Q: What does PBEsol give for FeSi-type RuSi (P213) (+1.5% uniaxial strain along [111])?
A: The E(ε) − E(0) is 2.946 meV atom⁻¹ and the uniaxial stress σ (positive in tension) is 5.103 GPa.

Q: What does r2SCAN+D3(BJ) give for Al2PAs (R3m) (+1% biaxial strain in the (0001) plane, other dimensions held)?
A: The E(ε) − E(0) is 2.751 meV atom⁻¹ and the mean biaxial stress (tension positive) is 2.040 GPa.

Task: estimate the WC result for AlBN2 (#156) (-3.6% (0001) biaxial strain).
Answer: E(ε) − E(0) 40.68 meV atom⁻¹ and mean biaxial stress (tension positive) -23.42 GPa

Q: What does SevenNet-l3i5 (machine-learned potential) give for Zn2HfSnO6 (#146) (uniaxial strain ε = -0.5% along [0001])?
A: The E(ε) − E(0) is 0.155 meV atom⁻¹ and the uniaxial stress σ (positive in tension) is -0.830 GPa.